orthorhombic Sr3Pd3Zn8 (Immm, #71) was studied in r2SCAN meta-GGA, where its colour CIELAB (L*) equals 84, its colour CIELAB (a*) equals -1, its colour CIELAB (b*) equals 6 and its colour CIELAB (C*) equals 6.

orthorhombic ScGe (scandium monogermanide) (Cmcm, #63) was studied in r2SCAN meta-GGA, where its colour CIELAB (L*) equals 71, its colour CIELAB (a*) equals -3, its colour CIELAB (b*) equals 0.00 and its colour CIELAB (C*) equals 3.